When Re on Al's site in CuAu-ordered GaAlAs2 (P-4m2) (an ordered alloy) is calculated with HSE, the ZPL position for electron capture by a center of charge +1 is 1.30 eV, the Franck-Condon shift dFC for capture of an electron by a center of charge +1 is 0.08 eV, the emission peak energy for radiative electron capture in charge state +1 is 1.22 eV and the luminescence band width at room temperature for capture of an electron by the defect with charge +1 is 0.15 eV.

When H on N's site in Si2CN4 (Aea2) (on the 8b site with 1 C neighbours at a mean 1.21 Å) is calculated with DD-RSH-CAM (remark: a charge may not be stable; the carriers may be the host's own), the zero-phonon transition energy for hole capture by the q = -3 defect is 7.14 eV, the relaxation energy E_rel (hole capture, initial charge -3) is 2.08 eV, the emission peak energy for radiative hole capture in charge state -3 is 5.07 eV and the emission linewidth at room temperature for hole capture by the -3 charge state is 1.05 eV.

When the Mo(Si) defect in ZrSiO4 (No. 141) is calculated with r²SCAN with HSE06 band edges, the ZPL position for electron capture by a center of charge +2 is 3.40 eV, the Franck-Condon shift dFC for capture of an electron by a center of charge +2 is 1.10 eV, the average phonon energy ⟨ħω⟩ for electron trapping at a defect of charge +2 is 86 meV, the lower bound on the HR factor for electron capture at charge +2 is 12.7, the classical ΔEb for nonradiative electron capture at charge +2 is 1.21 eV and the luminescence band width at room temperature for capture of an electron by the defect with charge +2 is 0.75 eV.

We ran r²SCAN with HSE06 band edges on the Ta(In) defect in InAlP2 (No. 115) and found that its zero-phonon transition energy for hole capture by the q = 0 defect is 1.20 eV, its relaxation energy E_rel (hole capture, initial charge 0) is 0.13 eV and its emission linewidth at room temperature for hole capture by the 0 charge state is 0.19 eV.

When the Ca(Al) defect in Al7BN8 (No. 8) (an ordered alloy, on the 4b site with 4 N neighbours at a mean 1.90 Å) is calculated with r²SCAN with HSE06 band edges + a polaron self-interaction correction (remark: a lower state may be missing; this method missed its lab check on levels), the ZPL position for electron capture by a center of charge 0 is 3.60 eV, the Franck-Condon shift dFC for capture of an electron by a center of charge 0 is 0.79 eV, the average phonon energy ⟨ħω⟩ for electron trapping at a defect of charge 0 is 85 meV, the lower bound on the HR factor for electron capture at charge 0 is 9.4, the classical ΔEb for nonradiative electron capture at charge 0 is 2.50 eV and the luminescence band width at room temperature for capture of an electron by the defect with charge 0 is 0.63 eV.

We ran DD-RSH-CAM on the Rh(Al) defect in InAl3As4 (No. 215) (an ordered alloy) and found that its ZPL position for electron capture by a center of charge +1 is 1.72 eV, its Franck-Condon shift dFC for capture of an electron by a center of charge +1 is 0.14 eV, its average phonon energy ⟨ħω⟩ for electron trapping at a defect of charge +1 is 26 meV, its lower bound on the HR factor for electron capture at charge +1 is 5.6, its classical ΔEb for nonradiative electron capture at charge +1 is 4.28 eV and its emission peak energy for radiative electron capture in charge state +1 is 1.57 eV.

We ran HSE on the W(Pb) defect in clausthalite (PbSe) (remark: a charge may not be stable; this method missed its lab check on levels) and found that its ZPL position for electron capture by a center of charge +2 is 0.38 eV, its Franck-Condon shift dFC for capture of an electron by a center of charge +2 is 0.26 eV, its average phonon energy ⟨ħω⟩ for electron trapping at a defect of charge +2 is 17 meV, its lower bound on the HR factor for electron capture at charge +2 is 15.2 and its classical ΔEb for nonradiative electron capture at charge +2 is 0.01 eV.

When Rh on Ga's site in luzonite Ga3AlAs4 (P-43m) (an ordered alloy) is calculated with HSE, the ZPL position for electron capture by a center of charge 0 is 0.90 eV.

When the Ag(Ga) defect in GaAl7N8 (No. 8) (an ordered alloy) is calculated with HSE, the ZPL position for electron capture by a center of charge -1 is 2.76 eV, the Franck-Condon shift dFC for capture of an electron by a center of charge -1 is 0.59 eV, the average phonon energy ⟨ħω⟩ for electron trapping at a defect of charge -1 is 76 meV, the lower bound on the HR factor for electron capture at charge -1 is 7.7, the classical ΔEb for nonradiative electron capture at charge -1 is 2.01 eV and the emission peak energy for radiative electron capture in charge state -1 is 2.18 eV.

When the Co(Li) defect in LiNbO3-type LiTaO3 is calculated with HSE (remark: this method missed its lab check on levels), the ZPL position for electron capture by a center of charge +2 is 3.52 eV, the Franck-Condon shift dFC for capture of an electron by a center of charge +2 is 1.16 eV, the average phonon energy ⟨ħω⟩ for electron trapping at a defect of charge +2 is 72 meV, the lower bound on the HR factor for electron capture at charge +2 is 16.2, the classical ΔEb for nonradiative electron capture at charge +2 is 1.20 eV and the emission peak energy for radiative electron capture in charge state +2 is 2.36 eV.

When the Mn(B) defect in zinc-blende BP is calculated with DD-RSH-CAM (remark: this method missed its lab check on levels), the zero-phonon transition energy for hole capture by the q = -1 defect is 1.53 eV, the relaxation energy E_rel (hole capture, initial charge -1) is 0.11 eV, the avg. phonon energy (h⁺ capture at q = -1) is 85 meV, the lower bound on the electron–phonon coupling strength (Huang–Rhys S) for hole capture at defect charge -1 is 1.2, the classical hole capture barrier (q = -1) is 4.80 eV and the emission peak energy for radiative hole capture in charge state -1 is 1.42 eV.

We ran HSE on the Pd(Al) defect in Y3Al5O12 garnet (on the 16a site with 6 O neighbours at a mean 1.92 Å) and found that its zero-phonon transition energy for hole capture by the q = -1 defect is 3.34 eV, its relaxation energy E_rel (hole capture, initial charge -1) is 1.36 eV, its avg. phonon energy (h⁺ capture at q = -1) is 61 meV, its lower bound on the electron–phonon coupling strength (Huang–Rhys S) for hole capture at defect charge -1 is 22.4, its classical hole capture barrier (q = -1) is 0.72 eV and its emission peak energy for radiative hole capture in charge state -1 is 1.98 eV.

When interstitial C in Ga3AlP4 (P-43m) (an ordered alloy) is calculated with DD-RSH-CAM (remark: a lower state may be missing; this method missed its lab check on levels), the zero-phonon transition energy for hole capture by the q = -1 defect is 1.51 eV, the relaxation energy E_rel (hole capture, initial charge -1) is 0.35 eV, the avg. phonon energy (h⁺ capture at q = -1) is 53 meV, the lower bound on the electron–phonon coupling strength (Huang–Rhys S) for hole capture at defect charge -1 is 6.7, the classical hole capture barrier (q = -1) is 0.94 eV and the emission peak energy for radiative hole capture in charge state -1 is 1.15 eV.

We ran DD-RSH-CAM on the Pd(i) defect in wurtzite CdSe (No. 186) (remark: a lower state may be missing; this method missed its lab check on levels) and found that its ZPL position for electron capture by a center of charge +1 is 1.20 eV, its Franck-Condon shift dFC for capture of an electron by a center of charge +1 is 0.35 eV, its average phonon energy ⟨ħω⟩ for electron trapping at a defect of charge +1 is 18 meV, its lower bound on the HR factor for electron capture at charge +1 is 19.4, its classical ΔEb for nonradiative electron capture at charge +1 is 0.51 eV and its emission peak energy for radiative electron capture in charge state +1 is 0.85 eV.

We ran DD-RSH-CAM on the Bi(Se) defect in monoclinic As2Se3 (on the 4e site with 2 As neighbours at a mean 2.45 Å) (remark: this method missed its lab check on levels) and found that its zero-phonon transition energy for hole capture by the q = -1 defect is 1.21 eV, its relaxation energy E_rel (hole capture, initial charge -1) is 0.13 eV, its avg. phonon energy (h⁺ capture at q = -1) is 21 meV, its lower bound on the electron–phonon coupling strength (Huang–Rhys S) for hole capture at defect charge -1 is 6.3, its classical hole capture barrier (q = -1) is 2.18 eV and its emission peak energy for radiative hole capture in charge state -1 is 1.07 eV.

When the Ni(Zn) defect in MgZnO2 (No. 26) (an ordered alloy) is calculated with r²SCAN with HSE06 band edges (remark: this method missed its lab check on levels), the ZPL position for electron capture by a center of charge +1 is 2.08 eV, the Franck-Condon shift dFC for capture of an electron by a center of charge +1 is 0.95 eV, the average phonon energy ⟨ħω⟩ for electron trapping at a defect of charge +1 is 66 meV, the lower bound on the HR factor for electron capture at charge +1 is 14.3, the classical ΔEb for nonradiative electron capture at charge +1 is 0.34 eV and the luminescence band width at room temperature for capture of an electron by the defect with charge +1 is 0.64 eV.

We ran DD-RSH-CAM on interstitial Ru in GaAl3P4 (P-43m) (an ordered alloy) (remark: a lower state may be missing; this method missed its lab check on levels) and found that its zero-phonon transition energy for hole capture by the q = 0 defect is 1.28 eV, its relaxation energy E_rel (hole capture, initial charge 0) is 0.25 eV, its avg. phonon energy (h⁺ capture at q = 0) is 38 meV, its lower bound on the electron–phonon coupling strength (Huang–Rhys S) for hole capture at defect charge 0 is 6.5, its classical hole capture barrier (q = 0) is 1.10 eV and its emission peak energy for radiative hole capture in charge state 0 is 1.04 eV.

We ran DD-RSH-CAM on the Pd(Al) defect in rhombohedral perovskite LaAlO3 (remark: a charge may not be stable) and found that its zero-phonon transition energy for hole capture by the q = -1 defect is 3.26 eV, its relaxation energy E_rel (hole capture, initial charge -1) is 1.36 eV, its avg. phonon energy (h⁺ capture at q = -1) is 78 meV, its lower bound on the electron–phonon coupling strength (Huang–Rhys S) for hole capture at defect charge -1 is 17.5, its classical hole capture barrier (q = -1) is 0.67 eV and its emission peak energy for radiative hole capture in charge state -1 is 1.90 eV.

When the Na(Be) defect in wurtzite BeO is calculated with r²SCAN with HSE06 band edges + a polaron self-interaction correction (remark: this method missed its lab check on levels), the ZPL position for electron capture by a center of charge 0 is 7.35 eV, the Franck-Condon shift dFC for capture of an electron by a center of charge 0 is 1.36 eV, the average phonon energy ⟨ħω⟩ for electron trapping at a defect of charge 0 is 107 meV, the lower bound on the HR factor for electron capture at charge 0 is 12.7, the classical ΔEb for nonradiative electron capture at charge 0 is 6.61 eV and the luminescence band width at room temperature for capture of an electron by the defect with charge 0 is 0.91 eV.

When the Mn(i) defect in zinc-blende ZnS (No. 216) is calculated with DD-RSH-CAM (remark: a lower state may be missing; this method missed its lab check on levels), the zero-phonon transition energy for hole capture by the q = +1 defect is 3.31 eV, the relaxation energy E_rel (hole capture, initial charge +1) is 1.14 eV, the avg. phonon energy (h⁺ capture at q = +1) is 25 meV, the lower bound on the electron–phonon coupling strength (Huang–Rhys S) for hole capture at defect charge +1 is 45.3, the classical hole capture barrier (q = +1) is 1.03 eV and the emission peak energy for radiative hole capture in charge state +1 is 2.17 eV.

We ran HSE on the P(Mg) defect in MgAl2O4 spinel (remark: a charge may not be stable) and found that its zero-phonon transition energy for hole capture by the q = 0 defect is 5.28 eV, its relaxation energy E_rel (hole capture, initial charge 0) is 2.58 eV, its avg. phonon energy (h⁺ capture at q = 0) is 49 meV, its lower bound on the electron–phonon coupling strength (Huang–Rhys S) for hole capture at defect charge 0 is 52.7, its classical hole capture barrier (q = 0) is 0.71 eV and its emission peak energy for radiative hole capture in charge state 0 is 2.70 eV.

We ran DD-RSH-CAM on the Be(W) defect in WO3 (No. 14) (remark: the carriers may be the host's own; a charge may not be stable) and found that its ZPL position for electron capture by a center of charge +2 is 3.06 eV, its Franck-Condon shift dFC for capture of an electron by a center of charge +2 is 1.34 eV, its average phonon energy ⟨ħω⟩ for electron trapping at a defect of charge +2 is 85 meV, its lower bound on the HR factor for electron capture at charge +2 is 15.8, its classical ΔEb for nonradiative electron capture at charge +2 is 0.55 eV and its emission peak energy for radiative electron capture in charge state +2 is 1.72 eV.

We ran DD-RSH-CAM on a bismuth substitutional on aluminum in cubic AlP and found that its zero-phonon transition energy for hole capture by the q = 0 defect is 1.49 eV, its relaxation energy E_rel (hole capture, initial charge 0) is 0.23 eV, its avg. phonon energy (h⁺ capture at q = 0) is 43 meV, its classical hole capture barrier (q = 0) is 1.69 eV, its emission peak energy for radiative hole capture in charge state 0 is 1.25 eV and its emission linewidth at room temperature for hole capture by the 0 charge state is 0.28 eV.

We ran HSE on the Sn(Se) defect in Zn4SeS3 (No. 215) (an ordered alloy) and found that its ZPL position for electron capture by a center of charge +1 is 1.56 eV, its Franck-Condon shift dFC for capture of an electron by a center of charge +1 is 0.53 eV, its average phonon energy ⟨ħω⟩ for electron trapping at a defect of charge +1 is 23 meV, its lower bound on the HR factor for electron capture at charge +1 is 22.9, its classical ΔEb for nonradiative electron capture at charge +1 is 0.51 eV and its emission peak energy for radiative electron capture in charge state +1 is 1.03 eV.

We ran DD-RSH-CAM on the Pd(B) defect in zinc-blende BAs and found that its zero-phonon transition energy for hole capture by the q = -1 defect is 1.18 eV.

We ran HSE on the Ce(Zr) defect in HfZrO4 (No. 65) (remark: not checked against measurements) and found that its zero-phonon transition energy for hole capture by the q = -1 defect is 3.40 eV, its relaxation energy E_rel (hole capture, initial charge -1) is 1.11 eV, its avg. phonon energy (h⁺ capture at q = -1) is 78 meV, its lower bound on the electron–phonon coupling strength (Huang–Rhys S) for hole capture at defect charge -1 is 14.2, its classical hole capture barrier (q = -1) is 1.18 eV and its emission peak energy for radiative hole capture in charge state -1 is 2.29 eV.

When the Cu(i) defect in zircon-type HfSiO4 is calculated with HSE (remark: a lower state may be missing; the carriers may be the host's own; this method missed its lab check on levels), the ZPL position for electron capture by a center of charge +2 is 5.10 eV, the Franck-Condon shift dFC for capture of an electron by a center of charge +2 is 1.45 eV, the average phonon energy ⟨ħω⟩ for electron trapping at a defect of charge +2 is 70 meV, the classical ΔEb for nonradiative electron capture at charge +2 is 2.29 eV, the emission peak energy for radiative electron capture in charge state +2 is 3.65 eV and the luminescence band width at room temperature for capture of an electron by the defect with charge +2 is 0.80 eV.

We ran HSE on the Ag(i) defect in corundum-type Ga2O3 (remark: a lower state may be missing; this method missed its lab check on levels) and found that its ZPL position for electron capture by a center of charge +2 is 2.79 eV, its Franck-Condon shift dFC for capture of an electron by a center of charge +2 is 1.21 eV, its average phonon energy ⟨ħω⟩ for electron trapping at a defect of charge +2 is 72 meV, its lower bound on the HR factor for electron capture at charge +2 is 16.9, its classical ΔEb for nonradiative electron capture at charge +2 is 0.51 eV and its emission peak energy for radiative electron capture in charge state +2 is 1.58 eV.

When Cr on Mg's site in MgZn7Se8 (F-43m) (an ordered alloy) is calculated with DD-RSH-CAM (remark: this method missed its lab check on levels), the ZPL position for electron capture by a center of charge +1 is 2.73 eV, the Franck-Condon shift dFC for capture of an electron by a center of charge +1 is 0.41 eV, the average phonon energy ⟨ħω⟩ for electron trapping at a defect of charge +1 is 26 meV, the lower bound on the HR factor for electron capture at charge +1 is 15.8, the classical ΔEb for nonradiative electron capture at charge +1 is 3.26 eV and the emission peak energy for radiative electron capture in charge state +1 is 2.32 eV.

We ran DD-RSH-CAM on the Rh(Sr) defect in cubic SrTiO3 (No. 221) (remark: a charge may not be stable) and found that its zero-phonon transition energy for hole capture by the q = 0 defect is 2.81 eV, its relaxation energy E_rel (hole capture, initial charge 0) is 1.45 eV, its avg. phonon energy (h⁺ capture at q = 0) is 64 meV, its lower bound on the electron–phonon coupling strength (Huang–Rhys S) for hole capture at defect charge 0 is 22.6, its classical hole capture barrier (q = 0) is 0.32 eV and its emission peak energy for radiative hole capture in charge state 0 is 1.37 eV.

We ran DD-RSH-CAM on the Co(i) defect in zinc-blende InSb (remark: an unsure finite-size correction; a lower state may be missing; not converged with the cell's size; a charge may not be stable; this method missed its lab check on levels) and found that its zero-phonon transition energy for hole capture by the q = +1 defect is 0.27 eV, its relaxation energy E_rel (hole capture, initial charge +1) is 0.24 eV, its avg. phonon energy (h⁺ capture at q = +1) is 14 meV, its lower bound on the electron–phonon coupling strength (Huang–Rhys S) for hole capture at defect charge +1 is 17.5 and its classical hole capture barrier (q = +1) is 0.00 eV.

When the Nb(Bi) defect in rhombohedral Bi2Te3 (No. 166) is calculated with r²SCAN+rVV10 with HSE06 band edges (remark: a charge may not be stable; this method missed its lab check on levels), the zero-phonon transition energy for hole capture by the q = 0 defect is 0.48 eV, the relaxation energy E_rel (hole capture, initial charge 0) is 0.11 eV and the emission linewidth at room temperature for hole capture by the 0 charge state is 0.17 eV.